First-principles data

[SevenNet-0 (machine-learned potential)] trigonal ruthenium cobalt nickel germanide RuCoNiGe6 [P3m1, no. 156] (remark: without LO-TO splitting): highest zone-center phonon = 226 cm-1
[PBE+D3(BJ)] monoclinic ordered PtS0.75Se0.75Te0.5 [Pm, no. 6], +4.5% [100] uniaxial strain: longest distance from Te to its first shell of neighbours = 2.672 Å, mean transverse strain = -0.672 %
[LAK] tetragonal potassium lanthanum titanium oxide KLaTi2O6 [I-42m, no. 121], under biaxial strain of +3% in the (001) plane, other dimensions fixed: calculated smallest direct gap = 2.357 eV
[PET-OMAD-S (machine-learned potential)] hexagonal indium aluminum selenide InAlSe3 [P63/mmc, no. 194]: formation energy = -0.5 eV/atom
[DFT-HSE06] In4P2AsSb [P-4m2], at 2 GPa: calculated band gap = 0.6 eV
[DFT (LDA)] rhombohedral zirconium carbide Zr3C [R-3c, no. 167]: calculated band gap = 0.0 eV
[SCAN] HfZrO4 [Pmmn] (remark: doubtful: it includes the strain energy of another functional's geometry): formation energy = -3.8 eV/atom
[optB88-vdW] hexagonal ordered AlSe0.5S0.5 [P-6m2, no. 187]: hole mass (harmonic mean over directions) = 0.513 m_e
[HSE06@PBE] In2GaAlO6 [R3], +3% biaxial strain in the (0001) plane: calculated smallest direct gap = 3.503 eV
[DFT-PBEsol] cubic LiPtIn2 intermetallic [Fm-3m, no. 225]: elastic constant C44 = 63.20 GPa, Poisson's ratio (Hill average) = 0.342, longitudinal speed of sound in a polycrystal = 3.767 km/s, transverse speed of sound in a polycrystal = 1.847 km/s, elastic Debye temperature = 239.2 K
[DFT-PBEsol] orthorhombic ordered AlP0.5As0.25Sb0.25 [Pmm2, no. 25] (remark: without LO-TO splitting): highest zone-center phonon = 399 cm-1
[DFT-PBEsol] GaAlCO [P3m1]: elastic constant C33 = 103.1 GPa, elastic constant C44 = 68.73 GPa, Poisson's ratio (Hill average) = 0.301, longitudinal speed of sound in a polycrystal = 6.808 km/s, transverse speed of sound in a polycrystal = 3.630 km/s, elastic Debye temperature = 531.7 K